DFT results

At the HSE06+D3(BJ) level, CCl2F2 (dichlorodifluoromethane) (#43) (under 3 GPa) shows a lowest optical phonon at the zone centre (negative if imaginary) of 23.40 cm⁻¹.
At the GFN1-xTB (tight binding) level, ordered Ga0.75Al0.25As (#8) shows a lowest optical phonon at the zone centre (negative if imaginary) of 37.96 cm⁻¹.
At the PBEsol level, In3P2 (#166) shows a lowest optical phonon at the zone centre (negative if imaginary) of 67.83 cm⁻¹.
According to r2SCAN, FrNa2AsS4 (#121) has a lowest optical phonon at the zone centre (negative if imaginary) of 41.85 cm⁻¹, a mean electronic relative permittivity of 3.566, a long-wavelength refractive index (mean over directions) of 1.888 and a birefringence (extraordinary less ordinary index) of 0.020.
At the r2SCAN level, Ca2CdTe3 (#164) shows a lowest optical phonon at the zone centre (negative if imaginary) of 53.75 cm⁻¹, a mean electronic relative permittivity of 7.287 and a long-wavelength refractive index (mean over directions) of 2.699.
At the PBEsol level, Pt3Se8 (#148) shows a lowest optical phonon at the zone centre (negative if imaginary) of 26.36 cm⁻¹.
At the PBEsol level, AgTlTe (#62) shows a lowest optical phonon at the zone centre (negative if imaginary) of 24.25 cm⁻¹.
According to r2SCAN, BaRh2Sn (#166) (+0.75% uniaxial strain parallel to [0001]) has a lowest optical phonon at the zone centre (negative if imaginary) of 54.24 cm⁻¹.
According to PBEsol, LiSnNO (#160) has a lowest optical phonon at the zone centre (negative if imaginary) of 120.9 cm⁻¹.
According to r2SCAN, TlAsF6 (thallium hexafluoroarsenate) (#148) (+3% (11-20) biaxial strain, out-of-plane dimension fixed) has a lowest optical phonon at the zone centre (negative if imaginary) of 32.29 cm⁻¹, a mean electronic relative permittivity of 2.279 and a long-wavelength refractive index (mean over directions) of 1.510.
According to PBEsol, KInF2Cl2 (P4/mmm) has a lowest optical phonon at the zone centre (negative if imaginary) of 52.42 cm⁻¹, a mean electronic relative permittivity of 2.602, an onset of strong absorption (10 per μm) of 4.627 eV, a reflectance at 589 nm of 6.865 %, a refractive index at 589 nm of 1.710 and an extinction coefficient at 589 nm of 0.000.
According to r2SCAN, ordered AlP0.5Sb0.5 (#8) (at the lattice parameters of Ga2PSb) has a lowest optical phonon at the zone centre (negative if imaginary) of 59.41 cm⁻¹.